Computed values

Crystal, System, Theory, Remark, Result
180° DW on (10-10) in wurtzite-type ZnO, "zigzag polarity-inversion boundary (IDB*), -4% strain along both axes perpendicular to the polar axis", r²SCAN+rVV10, -, mean Zn bond length inside a domain 1.943 angstrom; average bond length of Zn at the domain wall 1.936 angstrom; average Zn bond length at the saddle point of domain-wall motion 1.929 angstrom
rutile TiO2 with 1 Ti replaced by Zn and 1 oxygen vacancy in a supercell of 8 formula units, "energetically most favorable arrangement found, stress-free monoclinic cell (Cm)", r²SCAN+rVV10, not checked against measurements, mean bond distance around Zn 1.997 angstrom; shortest Zn bond length 1.979 angstrom; effective coordination number (ECoN) of Zn 5; maximum Zn displacement from the ideal position 0.14 angstrom; mean bond distance around Ti 1.931 angstrom; shortest Ti bond length 1.745 angstrom
180° DW on (11-20) in wurtzite-type Zn0.750Ca0.250O, "a-plane (armchair) inversion domain boundary, one random occupation of 240 lattice sites", r²SCAN+rVV10, -, mean Zn bond length inside a domain 1.985 angstrom; mean Ca bond length inside a domain 2.232 angstrom; average bond length of Zn at the domain wall 1.989 angstrom; average bond length of Ca at the domain wall 2.272 angstrom
180° DW on (11-20) in wurtzite-type Zn0.917Ca0.083O, "a-plane (armchair) inversion domain boundary, one random occupation of 240 lattice sites", r²SCAN+rVV10, -, mean Zn bond length inside a domain 1.972 angstrom; mean Ca bond length inside a domain 2.195 angstrom; average bond length of Zn at the domain wall 1.971 angstrom; average bond length of Ca at the domain wall 2.221 angstrom